Calculated properties

Calculations on Ag6SrZn6 (C2/m) with r²SCAN yield a D(E) averaged from about 0.4 eV below to about 0.4 eV above E_F of 0.310 states/eV per atom. With HSE06, we obtain for Ba2AuCuAs2 (P-6m2) a D(E) averaged from about 0.4 eV below to about 0.4 eV above E_F of 0.057 states/eV per atom.